First-principles data

crystal	space group	theory	average plasma frequency [eV]
GaB2	P6/mmm	r2SCAN, from the Fermi surface	11.15
Y2ThRu6	C2/c	r2SCAN, from the Fermi surface	2.65
β-brass (CuZn)	-	r2SCAN+rVV10, from the Fermi surface	9.97
orthorhombic nickel germanide	Pnma	r2SCAN, from the Fermi surface	5.17